First-principles data

Formula, Case, Method, Remark, Result
ruthenium (0001) surface with a quarter monolayer of oxygen adsorbed at hcp sites in a (2×2) pattern, "reaction AlMe3 → AlMe2* + Me* (dissociative adsorption), 1.01 nm² supercell", r²SCAN+rVV10, this method missed its lab check on barriers; a barrierless path may exist; a higher saddle may lie on the way; the saddle covers only a later part of the step, "activation barrier from the start of the path 0.00 eV; saddle-point energy relative to the separated reactants -1.83 eV; Ea,rev 0.52 eV; overall barrier height, largest energy difference between any state and a later, higher one 0.00 eV"
bare TiN(100), "reaction [C4H9S]* + Ru(dmbd)(CO)3 → [C4H9S]Ru(dmbd)(CO)2* + CO (Ru(dmbd)(CO)3 = tricarbonyl(2,3-dimethylbutadiene)ruthenium) at a full inhibitor layer of butanethiol (bound by BuSH → C4H9S* + ½ H2; 5.6 per nm²), 1.78 nm² cell", optB88-vdW//r²SCAN+rVV10, "not checked against measurements; from a constrained structure, not a true saddle; its electronic state is in doubt; the reference layer relaxed to a lower form", activation energy from the adsorbed state 5.26 eV